Simulation summary

Nd$_{3}$Ag$_{4}$Sn$_{4}$ (space group Immm, No. 71); DFT (r2SCAN); modulus of rigidity (G) 43 GPa; Young's modulus E 109 GPa
MnCo$_{2}$Ni$_{8}$ (space group C2/m, No. 12); DFT (r2SCAN); modulus of rigidity (G) 101 GPa; Young's modulus E 260 GPa
LiH$_{9}$C$_{5}$O$_{2}$ (space group P2$_{1}$/c, No. 14); r2SCAN+rVV10; modulus of rigidity (G) 6 GPa; Young's modulus E 16 GPa
SrAl$_{2}$Ge$_{2}$ (space group P-3m1, No. 164); r2SCAN+rVV10; modulus of rigidity (G) 45 GPa; Young's modulus E 109 GPa
Li$_{2}$Pd$_{2}$Al (space group R-3m, No. 166); r2SCAN+rVV10; modulus of rigidity (G) 36 GPa; Young's modulus E 95 GPa
Na$_{7}$Sr$_{8}$Mn$_{8}$CuH$_{48}$ (space group Imm2, No. 44); DFT (r2SCAN); modulus of rigidity (G) 22 GPa; Young's modulus E 54 GPa
Mg7Fe(O2)8 (space group R-3); DFT (r2SCAN); modulus of rigidity (G) 89 GPa; Young's modulus E 221 GPa
Ca$_{2}$LaGeN (space group P4/mmm, No. 123); r2SCAN+rVV10; modulus of rigidity (G) 56 GPa; Young's modulus E 134 GPa
CdGa4P4S (space group R3m); r2SCAN+rVV10; modulus of rigidity (G) 46 GPa; Young's modulus E 117 GPa
BiAl(BO₃)₂ (space group R-3, rhombohedral); DFT (r2SCAN); modulus of rigidity (G) 81 GPa; Young's modulus E 210 GPa
Ta5Re3 (space group P4/mmm); r2SCAN+rVV10; modulus of rigidity (G) 146 GPa; Young's modulus E 372 GPa
ThGa2 (space group I41/amd); DFT (r2SCAN); modulus of rigidity (G) 71 GPa; Young's modulus E 172 GPa